[HSE06] Ru3MoSi2 [P4/mmm], point defect Pt_Ru (13-fold site), 1/12 substitution: ΔE_sub = -0.18 eV
[BEEF-vdW] Ruddlesden-Popper Fe2Sr3O7, point defect N_O (site 1 of 3), 1/28 substitution (remark: doubtful: it includes the strain energy of another functional's geometry): ΔE_sub = 4.23 eV
[vdW-DF] Sr2CaSnTe4 [P2/m], Pb substituting for Sn, 1 in 4 (remark: doubtful: it includes the strain energy of another functional's geometry): ΔE_sub = -0.37 eV
[HSE06] Al3CuNiCo [P4mm], point defect Au_Ni, 1/4 substitution (remark: doubtful): ΔE_sub = 0.96 eV
[r²SCAN] SnGe5 [Pmm2], point defect P_Ge (site 4 of 7), 1/20 substitution: ΔE_sub = 0.56 eV
[HSE06] Li2BeSiTe4 [I-4], Na substituting for Li (site 1 of 2), 1 in 8 (remark: doubtful: it includes the strain energy of another functional's geometry): ΔE_sub = 0.49 eV
[PET-MAD-S 1.6 (machine-learned potential)] ZrHfCS [P-6m2], point defect Se_S (next to 6 Hf), 1/8 substitution: ΔE_sub = 0.87 eV
[r2SCAN+D3(BJ)-ATM] WNbHfC3 [P3m1], point defect Sc_Hf, 1/4 substitution (remark: doubtful: the cells may differ in a second way, such as a distortion that only some of them made, so their differences needn't come from the stated change): ΔE_sub = -0.31 eV